First-principles data

r²SCAN gives cubic ordered Rb$_{0.25}$K$_{0.75}$H (Pm-3m) an E(VB) − E(VB−1) of 0.00 eV.
r²SCAN gives rhombohedral CaLa$_{2}$O$_{6}$Sn (R3) an E(VB) − E(VB−1) of 0.18 eV.